DFT results

rev-vdW-DF2 predicts that the band of the bend of CH bonded to two C and O (mixed with the umbrella of CH3 bonded to C; 2 modes per cell) at the reacting site after the step O-SiMe3* + AlMe2(OiPr) → O-AlMe(OiPr)* + SiMe4 (earlier: SiMe3(NMe2) binds at O-H and loses NMe2 as HNMe2) on α-cristobalite SiO2(101) surface with 4.9 single silanol groups per nm² (supercell cross-section 1.6 nm²) (remark: such values missed their lab check in r2SCAN+rVV10; the product may have lower forms) has a harmonic wavenumber (intensity-weighted mean) of 1331 cm-1.